First-principles data

Compound; Space group; System; Functional; Remark; Result
ordered PtNiGe0.5Si1.5; #6; +1.5% uniaxial strain along [100]; PET-OMat-S (machine-learned potential); -; mean atomic volume 14.2 Å3/atom
Ca2RuTaO6; P4/mmm; -; DFT-PBE; -; formation energy -2.54 eV atom⁻¹
ordered In0.5Al0.5Sb; #160; -; DFT-PBEsol; -; mean atomic volume 31.9 Å3/atom
AlGa3P4; P-43m; +3% biaxial strain in the (001) plane, other dimensions held; DFT-PBEsol; without LO-TO splitting; maximum zone-center phonon frequency (no LO-TO splitting) 397 cm⁻¹